formula & space group & system & method & EA [eV] \\
\hline
(101̄4) YScN₂ surface & No. 166 & top layer YScN₂, then YScN₂, from the bulk band edges & DFT-r2SCAN & 3.1 \\